DFT results

non-spin-polarized r²SCAN+rVV10//rev-vdW-DF2 in VASP predicts that CH3N(CH2)CH2* → CH3N(CH)CH2* + H* on the (10-11) surface of Ni2Al3 (remark: the same calculation in rev-vdW-DF2 missed its lab check; these minima needn't be the lowest) has a forward reaction barrier relative to the local minimum directly before the TS of 0.372 eV and a reverse reaction barrier, E_b,rev, from the minimum reached by downhill relaxation from the TS to the product side of 0.202 eV.
non-spin-polarized r²SCAN+rVV10//rev-vdW-DF2 in VASP predicts that CH2CCCCH2* → CH2CC* + CH2C* on ScSi(010) (remark: the same calculation in rev-vdW-DF2 missed its lab check; these minima needn't be the lowest) has a forward reaction barrier relative to the local minimum directly before the TS of 1.175 eV and a reverse reaction barrier, E_b,rev, from the minimum reached by downhill relaxation from the TS to the product side of 0.742 eV.
non-spin-polarized r²SCAN+rVV10//rev-vdW-DF2 in VASP predicts that CH3CH2CH2* → CH3CH2CH* + H* on the (110) surface of Mo5Si3 (remark: the same calculation in rev-vdW-DF2 missed its lab check; these minima needn't be the lowest) has a forward reaction barrier relative to the local minimum directly before the TS of 0.845 eV and a reverse reaction barrier, E_b,rev, from the minimum reached by downhill relaxation from the TS to the product side of 0.062 eV.